Simulation summary

compound & case & functional & remark & result \\
\hline
amorphous InZnO_x (In/Zn = 1/1) & Zn atom (bonded to 4 O; 3.87 Å from the defect) at interstitial H (charge +1; as a hydroxyl; nearest metals Zn at 2.5 Å, Zn at 2.5 Å, In at 2.6 Å, Zn at 2.9 Å and Zn at 2.9 Å) & HSE06 on r²SCAN geometries & such values missed their lab check; a learned potential made the glass & zinc-67 quadrupolar coupling C_Q 26.7 MHz \\
first transition state in the aqueous cleavage of the Ge-O bond of Ge(GeH3)(OH)2-OGeH3 (a cluster model of germanium's native oxide) by H2O2 (keeping its O-O bond) & 3 further explicit waters, etchant at 1 mol/L, associative path; at this point: Ge-O forms and 2 H transfers & ωB97M-V/SMD//B3LYP-D4 & - & Wiberg bond order (WBO) of the germanium–oxygen bond to the leaving group 0.65; intrinsic atomic orbital partial charge on the central germanium atom 1.30 e; IAO partial charge of the leaving oxygen atom -0.90 e; Wiberg bond index (WBI) for the incipient Ge–O bond 0.36 \\